Computed values

amorphous Si73C14H13 (density 2.281 g/cm³); r2SCAN+rVV10 (remark: a learned potential made the glass); harmonic heat capacity (100 K) 0.272 J/(g K); harmonic heat capacity (150 K) 0.448 J/(g K); harmonic heat capacity (200 K) 0.590 J/(g K); harmonic heat capacity (250 K) 0.697 J/(g K); harmonic heat capacity (300 K) 0.776 J/(g K); harmonic heat capacity (400 K) 0.880 J/(g K)